Nb5C2N3 in R-3m (+1% (10-10) biaxial strain) was studied in PET-MAD-S 1.6 (machine-learned potential), where its average volume per atom equals 11.3 A^3/atom.